DFT results

We ran optB88-vdW on AlPd2 (space group C2/m, monoclinic) (remark: doubtful: it includes the strain energy of another functional's geometry) and found that its enthalpy of formation is -0.66 eV per atom. When BiYO2I2 (space group P4mm, tetragonal) (+1% isotropic strain within the (001) plane) is calculated with HSE06+D3(BJ), the frequency of the lowest Γ-point optical mode (negative values denote imaginary frequencies) is 51.64 1/cm. We ran HISS on Bi2Cd2Ra (space group P-3m1, trigonal) (remark: without LO-TO splitting) and found that its highest Γ-point phonon frequency is 113 1/cm. We ran PBEsol on PbSnSr2Si (space group Pm, monoclinic) (+2.4% isotropic strain within the (010) plane) and found that its N(E) within ~0.2 eV of E_F is 0.523 states/eV per atom, its E_strained − E_unstrained is 8.270 meV/atom and its mean biaxial stress (tension positive) is 1.532 GPa.